compound & system & method & remark & result \\
\hline
amorphous HfO₂ with 6.7 × 10¹⁴ F atoms/cm² & reaction SiMe3(NMe2) → SiMe3* + NMe2* (SiMe3(NMe2) = (dimethylamino)trimethylsilane), 1.19 nm² periodic slab model & rev-vdW-DF2//r²SCAN+rVV10 & not checked against measurements; one patch of a glass that a learned potential made; the slab has a lower form & reaction energy (from the separated reactants to the adsorbed products) -0.96 eV \\
elementary step HCHO* + * → HCO* + H* on NiSi₂(111) with Si termination & - & r²SCAN+rVV10//rev-vdW-DF2 & not checked against measurements & reaction energy (each species adsorbed separately) 0.49 eV \\
dissociation of adsorbed SiH₄ into adsorbed SiH₃ and H on Cu(111) & - & rev-vdW-DF2 & not checked against measurements & reaction energy (each species adsorbed separately) -0.46 eV \\
reaction tmeda* → CH3N(CH3)CH2CHN(CH3)CH3* + H* on Ni(111) & tmeda: tetramethylethylenediamine & rev-vdW-DF2 & not checked against measurements & reaction energy (each species adsorbed separately) -0.25 eV \\
the reaction Co(CH3CH(CH3)NCHCNCH(CH3)CH3)(iPr-dad)* → Co(iPr-dad)* + CH3CH(CH3)NCHCNCH(CH3)CH3* on Co/Si-terminated CoSi(100) & iPr-dad: 1,4-diisopropyl-1,4-diazabutadiene & RPBE//rev-vdW-DF2 & this method puts whole depositions too far uphill & reaction energy (each species adsorbed separately) -0.81 eV \\
the reaction CCC(C)CCHCO* → CHCC(C)CC* + CO* on Ru(10-11) & - & r²SCAN+rVV10//rev-vdW-DF2 & not checked against measurements & reaction energy (each species adsorbed separately) -0.66 eV \\
decomposition of adsorbed Rh(C₂H₅)F₅ to adsorbed RhF₅ and adsorbed C₂H₅ on the Rh(111) surface & - & rev-vdW-DF2 & this method puts whole depositions too far uphill & reaction energy (each species adsorbed separately) -0.42 eV \\
reaction hfac* + HI* → Hhfac* + I* on Ir(111) & Hhfac: hexafluoroacetylacetone (enol), hfac: hexafluoroacetylacetonate & RPBE//rev-vdW-DF2 & not checked against measurements & reaction energy (each species adsorbed separately) -1.71 eV \\
the reaction SiH3SiH2* → SiH3* + SiH2* on Mo/Si-terminated tetragonal MoSi2(110) & - & rev-vdW-DF2 & not checked against measurements; an adsorbate has partly split & reaction energy (each species adsorbed separately) 0.03 eV \\
reaction Ti(CH3)(Cp)* → Ti(CH3)* + (Cp)* on Al-terminated Al3Ti(110) & - & RPBE//rev-vdW-DF2 & this method puts whole depositions too far uphill & reaction energy (each species adsorbed separately) 1.19 eV \\
the reaction H2* + I* → HI* + H* on Al-terminated Al3Ta(110) & - & optB88-vdW//rev-vdW-DF2 & not checked against measurements & reaction energy (each species adsorbed separately) 1.59 eV \\
elementary step CH₃C* → CH₂C* + H* on the Si-terminated (210) surface of HfSi (cell with b < c < a) & - & rev-vdW-DF2 & not checked against measurements & reaction energy (each species adsorbed separately) 0.21 eV \\
a-Si₃N₄ slab terminated by NH₂ (4.3 nm⁻²) and NH (4.3 nm⁻²) & reaction Hhfac → C5HO2F6* + H* (Hhfac = hexafluoroacetylacetone (enol)), 1.16 nm² periodic slab model & rev-vdW-DF2//r²SCAN+rVV10 & not checked against measurements; its edge-sharing tetrahedra may be unusually reactive; one patch of a glass that a learned potential made; the slab has a lower form & reaction energy (from the separated reactants to the adsorbed products) -1.25 eV \\
amorphous MoO₃, OH coverage 4.1 nm⁻² (native MoOx model) & reaction HfCl4 → HfCl3* + Cl*, 1.46 nm² periodic slab model & rev-vdW-DF2//r²SCAN+rVV10 & not checked against measurements; one patch of a glass that a learned potential made & reaction energy (from the separated reactants to the adsorbed products) -0.76 eV \\
a-ZrO₂ & reaction Zr-O + HCl → Zr-Cl + H-O of one molecule with one Zr-O bond, attack on Zr bonded to 7 O, cleaving one typical 2.05 Å bond to O that links 3 Zr, at 98° and 140° to that bond & rev-vdW-DF2 on r²SCAN+rVV10 geometries & the same calculation in r2SCAN+rVV10 missed its lab check on reaction energies; a learned potential made the glass; other bonds change too; the search is unsure in glasses with a metal; the molecule falls apart with no barrier; the attacked bond doesn't fully break; includes a lasting rearrangement of the glass & reaction energy (from the free gas and the empty glass, negative if favourable) 1.43 eV \\
a-SiO₂ with an OH site density of 4.1 sites/nm² & reaction Ru(chd)(CO)3 → Ru(chd)(CO)2* + CO (Ru(chd)(CO)3 = tricarbonyl(1,3-cyclohexadiene)ruthenium) at a full inhibitor layer of trimethoxy(propyl)silane (bound by Si(nPr)(OMe)3 + H* → SiC5H13O2* + CH4O; 2.8 per nm²), less one molecule per cell,, 1.45 nm² periodic slab model & HSE06-D3(BJ)//r²SCAN+rVV10 & not checked against measurements; one patch of a glass that a learned potential made; the separated products may be too high; the slab has a lower form & reaction energy (from the separated reactants to the separated products) 0.87 eV \\